CuPt (space group Pm-3m) / PET-OMat-S (machine-learned potential) / energy relative to the Pmmn structure: 5.89 meV/atom
Na2CsAs (space group R3m) / rSCAN (remark: doubtful: it includes the strain energy of another functional's geometry) / energy relative to the Pmmn structure: 23.66 meV/atom
Ni3Mo (space group Pmmm) / LDA (VWN) (remark: doubtful: it includes the strain energy of another functional's geometry) / energy relative to the Pmmn structure: 100.8 meV/atom
Pd3Rh (space group C2/m) / HSE12s (remark: doubtful: it includes the strain energy of another functional's geometry) / energy relative to the Pmmn structure: 129.1 meV/atom